LAK on r²SCAN geometries predicts that an O atom (bonded to 3 In and 1 Zn; 3.46 Å from the defect) at an O vacancy holding one H (charge -1; as H on metal; the missing O was bonded to 2 In and 2 Zn; nearest metals Zn at 1.9 Å, In at 2.1 Å, Zn at 2.4 Å, In at 2.5 Å and Zn at 2.9 Å) in amorphous In-Zn oxide (In:Zn = 1:2) (remark: such values missed their lab check; a learned potential made the glass; it may ionize in a larger cell; metals trap two of the electrons, and in HSE06 such forms are almost never as stable as charge +1; includes a lasting rearrangement of the glass; the sign means little, as η is near 1) has a C_Q (e²qQ/h) of ¹⁷O of -2.60 MHz.
TASK gives O vacancy with added S near the amorphous Al2O3/amorphous SiO2 interface (z = 0.6 Å into amorphous Al2O3, with z = 0 at interface 1) (remark: one site in one model; shallow levels aren't counted; includes a wider rearrangement of the stack; its depth differs with its charge) a stable charge state at the VBM of amorphous Al2O3 of 2 e and a stable defect charge for the Fermi level at the bottom of the conduction band of amorphous Al2O3 of 0.00 e.
hybrid DFT (HSE06) gives an aluminum-on-hafnium substitution complexed with a nitrogen-on-oxygen substitution in ordered Hf0.5Zr0.5O2 in Pc, no. 7 (polar orthorhombic phase, Hf and Zr in alternate (001) planes, charge +1, spin 1/2, on the O site with 2 Hf and 1 Zr at a mean 2.11 Å, about C1 symmetry, nucleus: Zr with 7 O at 2.04 to 2.30 Å, 3.08 Å from the atom with the most spin) a quadrupole interaction constant eQV_zz/h for zirconium-91 of -41.7 MHz, a η_EFG of 0.39, a net spin within the atom's Voronoi cell of 0.009 electrons, a s-projected spin magnetization within the atom's PAW sphere of 0.003 electrons, a p contribution to the site's PAW-sphere spin magnetisation of 0.001 electrons and a d-orbital spin population in the atom's PAW sphere of 0.005 electrons.
RPBE predicts that a lone Ni adatom at a step of Al(100) whose edge runs along a close-packed row (remark: the same calculation in r2SCAN+rVV10 missed its lab check on barriers; the adatom is metastable, as it's lower once it enters or rearranges the surface; it may sink or react before it hops) has a diffusion barrier for hops on the terrace above the step of 1.518 eV, an edge-diffusion activation barrier at the lower step edge (hop mechanism) of 0.750 eV, a downhill hopping barrier across the step, from the upper edge of 0.628 eV, an Ehrlich-Schwoebel (ES) barrier, hopping mechanism, as descent saddle minus terrace saddle of -0.837 eV, an interlayer diffusion barrier by the exchange (push-out) mechanism, from the upper step edge of 0.486 eV and an Ehrlich–Schwoebel barrier for exchange (step-descent saddle energy minus terrace saddle energy) of -0.979 eV.
PBE0-D3(BJ)//ωB97X-D3(BJ) predicts that the reactant complex of the gas-phase reaction MoOCl4 + Si(OH)3(Si(OH)3) → MoO(Si(OH)3)Cl3 + SiCl(OH)3 (singlet; second reactant: a molecular model of an oxygen vacancy, which is an Si-Si bond; surface modeled: silica) (remark: not checked against measurements) has a 298 K enthalpy referenced to the isolated reactants of -68.5 kJ mol⁻¹.
DFT (PBEsol) gives the band of the rock of CH3 bonded to C (mixed with the symmetric Mo-N stretch of N bonded to C and Mo; the highest in wavenumber of 5 such; one mode per cell) at the reacting site after the step Si-H* + Mo(NtBu)2(NMe2)2 → Si-Mo(NtBu)2(NMe2)* + HNMe2 on H-terminated Si(100)-(2×1) (one H per dimer atom) (cell area 1.2 nm²) (remark: the product may have lower forms) a harmonic frequency of 1124 cm⁻¹.
DD-PBE0 on HSE06 geometries predicts that a calcium-on-tin substitution in cassiterite (tin dioxide) (charge -1, spin 1/2, about Cs symmetry, nucleus: Sn with 6 O at 1.99 to 2.12 Å, 2.12 Å from the atom with the most spin) (remark: the isotropic part lacks core polarization) has a Fermi contact term of the ¹¹⁹Sn hyperfine interaction of 137 MHz and an axial component b of the tin-119 hyperfine tensor (A∥ = A_iso + 2b) of 4.95 MHz.
DFT (r2SCAN) predicts that Pca21 Hf0.5Zr0.5O2 with Se replacing 3.12% of the anions (σ = 0, Hf16Zr16O62Se2 SQS (one configuration), homogeneous P reversal through P4_2/nmc) (remark: not checked against measurements; the tetragonal structure is distorted) has a polarisation switching barrier of 85.6 meV per formula unit, an energy difference between the reversed and initial states at fixed dopant positions of 5.4 meV per formula unit and a spontaneous polarisation along c, taken as half the switched charge of 59.7 μC cm⁻².
LAK on r²SCAN geometries predicts that a Zn atom (bonded to 5 O; 3.09 Å from the defect) at interstitial H (charge +1; as a hydroxyl; nearest metals Ga at 2.5 Å, Ga at 2.5 Å, Ga at 2.8 Å, Zn at 3.1 Å and Zn at 3.3 Å) in amorphous gallium-zinc oxide (5:1 Ga:Zn) (remark: such values missed their lab check; a learned potential made the glass) has a ⁶⁷Zn NMR quadrupolar coupling parameter C_Q of 31.9 MHz.
LAK on r²SCAN geometries gives a Zn atom (bonded to 5 O; 3.64 Å from the defect) at interstitial H (charge -1; as a hydroxyl; nearest metals Zn at 2.5 Å, Zn at 2.5 Å, Zn at 3.3 Å, Zn at 3.4 Å and Zn at 3.6 Å) in amorphous gallium-zinc oxide (1:5 Ga:Zn) (remark: such values missed their lab check; a learned potential made the glass; it may ionize in a larger cell; metals trap two of the electrons, and in HSE06 such forms are almost never as stable as charge +1) a ⁶⁷Zn NMR quadrupolar coupling parameter C_Q of -30.0 MHz.
LAK ΔSCF on r²SCAN geometries gives a Ga atom (with a share of the trapped electrons; neighbours O at 1.85, 1.87 and 1.90 Å; nearest metal In at 2.79 Å; 1.66 Å from the defect) at an O vacancy with one H 3.7 Å away (charge -1; as H on metal; the missing O was bonded to 4 In; the metals nearest to the vacant site are Ga at 1.7 Å, In at 1.7 Å, In at 1.8 Å, In at 3.2 Å and Zn at 3.6 Å) in a-InGaZnO (In:Ga:Zn = 4:1:1) (remark: not checked against measurements; a learned potential made the glass; it may ionize in a larger cell; metals trap two of the electrons, and in HSE06 such forms are almost never as stable as charge +1; without the cell's charged background, about 0.2 eV higher per unit of positive charge) a ΔE_B(Ga 2p) with respect to the pristine-film Ga average of -0.69 eV.
HSE06 ΔSCF on r²SCAN geometries predicts that a Zn atom (neighbours O at 1.96, 2.12 and 2.15 Å; H at 1.78 Å; nearest metal Zn at 2.51 Å; 1.56 Å from the defect) at an O vacancy holding one H (charge -1; as H on metal; the missing O was bonded to 1 Ga and 3 Zn; nearest metals Zn at 1.6 Å, Zn at 1.8 Å, Ga at 1.9 Å, Zn at 2.0 Å and In at 3.4 Å) in a-InGaZnO4 (remark: not checked against measurements; a learned potential made the glass; metals trap two of the electrons, and in HSE06 such forms are almost never as stable as charge +1; without the cell's charged background, about 0.2 eV higher per unit of positive charge) has a ΔE_B(Zn 2p) with respect to the pristine-film Zn average of -0.01 eV.
G0W0@ωB97X-D3(BJ)//ωB97X-D3(BJ) predicts that gaseous RhCp(C2H4)(CO) (name: carbonyl(cyclopentadienyl)(ethylene)rhodium) (remark: not checked against measurements) has a vertical ionization energy from occupied level 13 (counted from the HOMO, degenerate levels as one) of 15.0 eV, a vertical ionization energy from occupied level 14 (counted from the HOMO, degenerate levels as one) of 15.2 eV, a vertical ionization energy from occupied level 15 (counted from the HOMO, degenerate levels as one) of 15.4 eV, a vertical ionization energy from occupied level 16 (counted from the HOMO, degenerate levels as one) of 15.9 eV, a vertical ionization energy from occupied level 17 (counted from the HOMO, degenerate levels as one) of 17.8 eV and a vertical ionization energy from occupied level 18 (counted from the HOMO, degenerate levels as one) of 18.2 eV.
r²SCAN+rVV10//rev-vdW-DF2 gives the reaction AlH(CH3)2* → Al(CH3)2* + H* on Al/Co-terminated CoAl(110) precovered with 6.6 Cl per nm² (0.91 nm² cell) (remark: this method puts whole depositions too far uphill; the slab's lower magnetic state isn't used) a reaction energy with each species adsorbed separately of -0.34 eV.
hybrid DFT (HSE06) predicts that F on C's site next to Ti on Si's site in 4H-SiC in P63mc (4H polytype, charge 0, spin 1/2, on the hexagonal site of Si and the quasi-cubic site of C, about Cs symmetry, nucleus: C with 4 Si at 1.85 to 1.89 Å, 3.53 Å from the atom with the most spin, mean of 2 alike) has a ¹³C Fermi contact term a of 9.96 MHz, a ¹³C anisotropic hyperfine parameter b (A∥ = a + 2b) of 1.93 MHz, a net spin within the atom's Voronoi cell of 0.016 electrons, a s-projected spin magnetization within the atom's PAW sphere of 0.002 electrons and a p contribution to the site's PAW-sphere spin magnetisation of 0.008 electrons.
r²SCAN with semicore states gives an O atom (bonded to 3 In at 2.03 to 2.10 Å) in amorphous In-Ga oxide (In:Ga = 1:1) (defect-free, quenched sample 5) (remark: such values missed their lab check; a learned potential made the glass) a C_Q (e²qQ/h) of ¹⁷O of 4.38 MHz.
transition-state theory on RPBE with r²SCAN+rVV10's prefactor predicts that one In adatom on TiN(111) fully covered with NH at the bulk-continuation N sites (remark: the same calculation in r2SCAN+rVV10 missed its lab check on barriers; an idealized termination) has a rate constant k_hop(25 °C) per path, easiest direction of 1.3e+09 s⁻¹, a rate constant k_hop(100 °C) per path, easiest direction of 5.8e+09 s⁻¹, a rate constant k_hop(250 °C) per path, easiest direction of 3.3e+10 s⁻¹ and a rate constant k_hop(400 °C) per path, easiest direction of 8.6e+10 s⁻¹.
DFT (PBEsol) gives polar orthorhombic (Pca21) Hf0.5Zr0.5O2 with Y on 12.5% of the cation sites and compensating vacancies on 3.12% of the O sites ((001) film, biaxial strain ε = +2%, one Hf14Zr14Y4O62 quasirandom cell, lowest-lying unconstrained +P to −P path found, 32 f.u.) (remark: not checked against measurements) a polarisation switching barrier of 28.7 meV per formula unit.
r²SCAN molecular dynamics predicts that the recoil ejection of GaCl from the surface of bare GaAs(110) + 1.5 Cl/nm² (one run with GaCl recoiling as a unit at an initial 5.022 eV along the outward normal, bound to the surface by 3 Ga–As bonds, its Ga starting 1.79 Å below the uppermost atom, 1.35 nm² supercell at 0 K) has a ΔPE at 17.08 fs of 0.51 eV, a ΔPE at 36.2 fs of 1.46 eV, a ΔPE at 57.67 fs of 2.30 eV, a ΔPE at 87.1 fs of 3.03 eV, a ΔPE at 122.82 fs of 3.66 eV and a ΔPE at 185.34 fs of 4.03 eV.
r²SCAN+rVV10 gives one N2 molecule in Y2Si2O7 (amorphous) (at the minimum-energy site of one simulation cell, centre 2.23 Å from the closest atom of the guest-free glass, closest contact N···O = 2.57 Å) (remark: not checked against measurements; a learned potential made the glass; bonds of the glass change) an energy of solution from the gas phase (negative if energetically favourable) of 0.27 eV and a ZPE correction to the solution energy of 0.07 eV.
DFT (PBEsol) gives the band of the O-H stretch of weakly hydrogen-bonded OH bonded to Si (the higher in wavenumber of 2 such; 2 modes per cell) at the reacting site before the step O-H* + SiMe3(OMe) → O-SiMe2(OMe)* + CH4 on (101) surface of α-cristobalite SiO2 with 4.9 Q³ silanols/nm² (cell area 1.6 nm²) (remark: not checked against measurements) an infrared intensity per cell for polarization perpendicular to the surface of 2.6 km/mol.
harmonic transition-state theory on rev-vdW-DF2 predicts that the reaction AlCpI2* → AlCpI* + I* on Al-terminated Ni2Al3(10-11) (remark: this method missed its lab check on barriers) has a base-10 logarithm of the per-site reverse rate constant in s⁻¹ at 300 °C and unit coverages of 8.9 and a log10 of the reaction probability per incident gas molecule at 300 °C of 0.0.
r²SCAN+rVV10 gives a ferroelectric o-phase (Pca21) Hf0.5Zr0.5O2 (111) layer between two grounded Ru (0001) contacts (6 cation planes thick, ordered alloy, hcp Ru strained to fit the film, abrupt single-domain model, polarization counted from cubic fluorite, with Pt in place of the metal of the electrode's first plane at its top interface) (remark: not checked against measurements; such voltages were far off in lab checks, mostly with the wrong sign) a built-in bias V_bi (TE minus BE electron barrier, D = 0) of 0.27 V.
r²SCAN on r²SCAN+rVV10 geometries gives the reaction P-O + HBr → P-Br + H-O of one molecule with one P-O bond in BPSG with an atomic ratio B:P:Si = 3:2:14 (modeled as Si28B6P4O75) (one bond, 1.58 Å, low-TS and low-product site, attacked P: 4 O, leaving O: 1 P, 1 Si, at 137° to the bond) (remark: the same calculation in r2SCAN+rVV10 missed its lab check on reaction energies; the glass is a bond-switching model) an overall reaction energy from the free gas molecule and guest-free glass to the product (negative if downhill) of 0.23 eV.
hybrid DFT (HSE06) gives a magnesium-on-aluminum substitution complexed with an aluminum vacancy in 2H-aluminum nitride (charge -1, spin 3/2, about Cs symmetry, nucleus: N with 3 Al at 1.86 to 1.89 Å, 3.49 Å from the atom with the most spin, mean of 2 alike) an isotropic ¹⁴N hfcc of 9.99 MHz, a ¹⁴N anisotropic hyperfine constant b (A∥ = a + 2b) of 11.6 MHz, a C_Q(¹⁴N) of 5.09 MHz, a η_EFG of 0.02, a net spin within the atom's Voronoi cell of 0.762 electrons and a s-projected spin magnetization within the atom's PAW sphere of 0.020 electrons.
hybrid DFT (HSE06) predicts that a bismuth-on-titanium substitution in anatase titanium dioxide in I4_1/amd, no. 141 (charge 0, spin 1/2, about D2d symmetry, nucleus: Ti with 6 O at 1.93 to 1.97 Å, 3.17 Å from the atom with the most spin, mean of 4 alike) (remark: this charge is never the stable one) has an A_iso(⁴⁷Ti) of 2.28 MHz, a dipolar hyperfine constant T for ⁴⁷Ti (A∥ = a_iso + 2T) of 0.32 MHz, a ⁴⁷Ti QCC of 15.4 MHz, a η_EFG of 0.60, a net spin within the atom's Voronoi cell of 0.012 electrons and a p contribution to the site's PAW-sphere spin magnetisation of -0.001 electrons.
RPBE//rev-vdW-DF2 gives the reaction Ru(CO)4* → Ru(CO)3* + CO* on Ru(0001) precovered with 3.9 CO per nm² (1.02 nm² cell) (remark: the barrier may be far too high, as the top wasn't joined to the reactant; no saddle, as the path falls straight to the products; the top lies below the separated reactants or products) a barrier along the proposed path, relative to the gas-phase reactant of -1.76 eV.
DFT (r2SCAN) predicts that a rhodium-on-indium substitution in cubic indium(III) oxide (In sublattice position coordinated by 6 O atoms, mean separation 2.18 Å, total spin magnetization 1 μB (charge state +1), 0 μB (charge state 0)) has a mass-weighted atomic displacement between the relaxed +1 and 0 charge states of 1.23 amu^½ Å and a largest single-atom relaxation between charge states +1 and 0 of 0.09 angstrom.
ωB97X-D3(BJ) predicts that the gas-phase ligand exchange Ru(C2H5)Cp(CO)2 + TiCl4 → RuCpCl(CO)2 + Ti(C2H5)Cl3 has a distance between the newly bonded Ru and Cl atoms in the first product of 2.37 angstrom, a MBO of the newly formed Ru–Cl bond in product 1 of 0.89, a Ru Hirshfeld charge (first product) of 0.33 e, a length of the newly formed Ti–C bond in the second product of 2.01 angstrom, a Ti–C Mayer bond order in the second product (new bond) of 1.14 and a Hirshfeld charge at the Ti center of the second product of 0.44 e.
DFT (r2SCAN) gives Bi diffusion along the coincidence interface of Cu(111) with Ti-terminated TiN(111) (matched at 4:3 surface cells, rotated by 30°, TiN strained by -2.4% and -2.4%) (remark: this method missed its lab check; an idealized interface) an energy of substitutional Bi relative to the lowest-energy Bi configuration there of 0.00 eV and a ΔE(Bi_Cu–V_Cu) vs. the lowest-energy Bi configuration there of 0.06 eV.
DD-r²SCAN predicts that a carbon-on-aluminum substitution complexed with an oxygen vacancy in α-aluminum oxide (M_tot = 0 μ_B at q = +3, M_tot = 1 μ_B at q = +2, metastable state at q = +2) (remark: it has rearranged away from the named sites; one charge is never the lowest (negative U); an unsure charge correction; such barriers missed their lab check, and real ones can be far lower) has a ΔE_b for e⁻ capture (Marcus), initial charge state +3 of 1.45 eV, a classical hole capture barrier at charge +2 from the configuration coordinate diagram of 1.55 eV and a non-radiative hole-capture barrier by Marcus theory, starting from charge state +2 of 1.49 eV.
transition-state theory on r²SCAN+rVV10 predicts that the reaction AsH3(g) + CH3* → AsH2* + CH4(g) (exchange with a surface group; the molecule's H atom bonds to the surface group's C atom, and the rest of the molecule stays on the surface) at a surface In atom at the trench's edge on β2 phase of the otherwise clean InAs(001)-(2×4) surface (neighbouring As atom carrying H, lateral cell area 2.96 nm²) (remark: not checked against measurements) has a log10 of the reaction rate per free site in s⁻¹ from the gas at 1 Torr and 400 °C of -1.5, a log10 of the reaction rate per free site in s⁻¹ from the gas at 1 Torr and 550 °C of -0.9, a log10 of the reaction rate per free site in s⁻¹ from the gas at 1 Torr and 700 °C of -0.4, a log10 of the surface reaction rate constant in s⁻¹, starting from the adsorbed state, at 400 °C of 4.7, a log10 of the surface reaction rate constant in s⁻¹, starting from the adsorbed state, at 550 °C of 6.0 and a log10 of the surface reaction rate constant in s⁻¹, starting from the adsorbed state, at 700 °C of 7.0.